DFT results

crystal	symmetry	method	interband ε2 at 3 eV	interband ε2 at 5 eV
Rh6IrPt	P4/mmm	DFT (r2SCAN)	16	3.9